{"formula": "shorted metal-ferroelectric-metal structure of Pca2_1 Hf0.5Zr0.5O2(001) with Cu(110) as top and bottom electrodes", "case": "idealized single-domain stack with sharp interfaces, ordered alloy film of 8 cation planes, its in-plane lattice imposed on cubic close-packed Cu, polarization taken as the change from cubic fluorite", "xc": "PBEsol on r2SCAN+rVV10 geometries", "remark": "the same calculation in r2SCAN+rVV10 missed its lab check; includes any change in the interface's bonding", "electron barrier with polarization pointing away from the electrode minus that with it pointing toward the electrode [eV]": -0.10}
{"formula": "gas-phase reaction Hf(NHMe)4 → Hf(NHMe)3 + NHMe", "xc": "a collision-limit estimate on PBE0-D3(BJ)", "remark": "not checked against measurements", "upper limit of log10 k∞ (k∞ in s⁻¹) at 200 °C": -23.8, "upper limit of log10 k∞ (k∞ in s⁻¹) at 300 °C": -16.4, "upper limit of log10 k∞ (k∞ in s⁻¹) at 400 °C": -11.1}
{"formula": "MoO2(C2H5)I adsorbate on Mo(110)", "xc": "RPBE//rev-vdW-DF2", "remark": "the same calculation in rev-vdW-DF2 missed its lab check", "energy of formation from Mo(s), CH4(g), HI(g), H2O(g) and H2(g) [eV]": -1.40}
{"formula": "AlMe3 adsorbed on fluorinated monoclinic HfO2(-111), with 18.3 F per nm²", "case": "coverage 0.76 × 10¹⁴ cm⁻², molecular state", "xc": "HSE06-D3//r2SCAN+rVV10", "remark": "not checked against measurements; partly dissociated, with a bond stretched by over 18%; the surface is metastable, as it has a lower form; at best metastable, as a reacted form is lower in r2SCAN+rVV10; a bond of the surface opens", "binding energy relative to ½ Al2Me6(g) (negative = more stable than the free dimer) [eV]": -0.51}
{"formula": "gas-phase ligand-exchange intermediate (reactants MoO2I2 + AlCl3, products MoO2ClI + AlCl2I)", "case": "singlet state, old and new bonds both present", "xc": "ωB97X-D3(BJ)", "scissile Mo–I bond distance [angstrom]": 2.74, "Mayer bond order of the Mo–I bond broken in the reaction": 0.78, "scissile Al–Cl bond distance [angstrom]": 2.20, "Mayer bond order of the Al–Cl bond broken in the reaction": 0.80, "r(Mo–Cl) for the bond made in the reaction [angstrom]": 2.64, "Mo-Cl MBO (bond formed on reaction)": 0.48}
{"formula": "amorphous indium-zinc oxide (1:1 In:Zn)", "case": "O atom (bonded to 2 In and 1 Zn; to 3 In and 1 Zn without the defect; 3.91 Å from the defect) at an O vacancy (charge +2; the missing O was bonded to 3 In and 1 Zn; nearest metals In at 2.1 Å, Zn at 2.5 Å, In at 2.6 Å, In at 2.6 Å and In at 3.5 Å)", "xc": "LAK on r2SCAN geometries", "remark": "such values missed their lab check; a learned potential made the glass; includes a lasting rearrangement of the glass", "electric quadrupole coupling constant C_Q of the O-17 nucleus [MHz]": 2.97}
{"formula": "alpha-quartz SiO2", "sg": "P3221", "case": "B on Si's site next to interstitial Li, charge 0, C1 but nearly C2 symmetry, local vibrational mode: the 3rd highest of 4, in a phonon gap", "xc": "PBEsol at r2SCAN's lattice", "remark": "its lab check passed, but had no case like this", "harmonic vibrational frequency [1/cm]": 924}
{"formula": "W (110), bare", "case": "dicarbonyl(methylcyclopentadienyl)(nitrosyl)molybdenum adsorbed on a full inhibitor layer of bis(dimethylamino)dimethylsilane (bound by SiMe2(NMe2)2 → SiC4H12N* + C2H6N*; 1.3 per nm²), simulation cell cross-section 1.48 nm²", "xc": "r2SCAN+rVV10", "minimum interatomic distance between O of the adsorbed molecule and W of the substrate surface [angstrom]": 2.11, "minimum interatomic distance between N of the adsorbed molecule and W of the substrate surface [angstrom]": 2.14, "vertical distance of the precursor's Mo above the undisturbed layer's highest heavy atom [angstrom]": 0.4, "net Bader charge of the adsorbed molecule [e]": -1.25}
{"formula": "Co grown pseudomorphically on Pt(110)", "xc": "r2SCAN+rVV10", "remark": "this method missed its lab check on wetting; the slab's magnetism may be an artefact", "cohesive energy per atom of the first monolayer on the substrate, including film–substrate bonding, vs. free atoms (positive = bound) [eV]": 5.34, "energy per film atom to move the first monolayer from on top of the substrate to just below its top layer [eV]": 0.13}
{"formula": "gaseous bis(1-dimethylamino-2-propoxo)nickel (Ni(dmap)2)", "case": "N atom (bonded to 3 C and Ni; one of 2 alike), isolated gas-phase molecule", "xc": "PBEsol ΔSCF on r2SCAN+rVV10 geometries", "remark": "its lab check passed, but lacked some of these elements", "binding energy E_b of the nitrogen 1s level with respect to the vacuum level on a scale anchored to one measured peak [eV]": 405.65, "N 1s core-level shift with respect to N bound to 3 H atoms in gaseous NH3 [eV]": 0.13}
{"formula": "low-density a-InGaZnO4 (ρ = 4.75 g/cm³)", "case": "O atom (bonded to 2 In and 2 Zn; 3.91 Å from the defect) at interstitial H (charge +1; as a hydroxyl; nearest metals Zn at 2.5 Å, Ga at 2.6 Å, Zn at 2.6 Å, In at 2.6 Å and In at 2.8 Å)", "xc": "r²SCAN", "remark": "such values missed their lab check; a learned potential made the glass; the sign means little, as η is near 1", "electric quadrupole coupling constant C_Q of the O-17 nucleus [MHz]": -2.41, "quadrupolar asymmetry": 0.97}
{"formula": "NiSi (nickel monosilicide)", "sg": "Pnma", "case": "fluorine in an interstitial position, ground-state site, F source gas: F2", "xc": "RPBE on rescaled r2SCAN geometries", "remark": "not checked against measurements", "solution energy without ZPE correction [eV]": 0.85, "solution energy including r2SCAN zero-point energy [eV]": 0.88}
{"formula": "amorphous multicomponent oxide with In, Ga and Zn cations in a mole ratio of 2:1:1", "case": "Zn atom (neighbours O at 1.88, 1.89 and 1.90 Å; nearest metal Ga at 2.91 Å; 2.22 Å from the defect) at an O vacancy (charge +2; the missing O was bonded to 2 In and 2 Zn; nearest metals Zn at 2.2 Å, Zn at 2.4 Å, In at 2.5 Å, In at 2.7 Å and Ga at 2.9 Å)", "xc": "r²SCAN", "remark": "not checked against measurements; a learned potential made the glass; includes a lasting rearrangement of the glass; without the cell's charged background, about 0.2 eV higher per unit of positive charge; with the core hole its sign may differ", "Zn 1s BE shift (initial state only) vs. mean Zn BE of the defect-free film [eV]": 0.68, "initial-state zinc 1s core-electron binding energy minus that of the same atom without the defect [eV]": 0.81}
{"formula": "m-ZrO2(-111) hydroxylated with 4.5 bridging OH nm⁻²", "case": "reaction Ru(dmbd)(CO)3 → RuC9H10O3* (in which its C bonds to the surface's O; Ru(dmbd)(CO)3 = tricarbonyl(2,3-dimethylbutadiene)ruthenium), surface cell area 1.33 nm², p = 10 Pa", "xc": "transition-state theory on r2SCAN+rVV10", "remark": "this method missed its lab check on sticking probabilities; the product can fall back, so it assumes a further step that takes 1 s; with estimated vibrations", "lg(r_net / s⁻¹) per site, competing pathways excluded, T = 150 °C": -6.7, "lg(r_net / s⁻¹) per site, competing pathways excluded, T = 250 °C": -8.6, "lg(r_net / s⁻¹) per site, competing pathways excluded, T = 350 °C": -9.8, "lg(r_net / s⁻¹) per site, competing pathways excluded, T = 450 °C": -10.7}
{"formula": "reaction TiCl4(g) + 14/3 Al(CH3)2Cl(g) + 7/2 H2(g) → TiAl(s) + 7/3 Al(CH3)Cl2(g) + 4/3 AlCl3(g) + 7 CH4(g)", "xc": "RPBE//rev-vdW-DF2", "remark": "this method missed its lab check, putting depositions too far uphill", "electronic energy of reaction [eV]": -4.47, "Gibbs free energy of reaction at 200 °C and 1 bar partial pressure of each gas [eV]": -4.06, "Gibbs free energy of reaction at 300 °C and 1 bar partial pressure of each gas [eV]": -4.09, "Gibbs free energy of reaction at 400 °C and 1 bar partial pressure of each gas [eV]": -4.09}
{"formula": "SiClN(C(CH3)(NCH3))(CH3) adsorbed on Si-terminated CoSi2(111)", "xc": "rev-vdW-DF2", "remark": "this method missed its lab check", "formation energy, gas references CH4, NH3, SiH4, HCl and H2 [eV]": 1.33}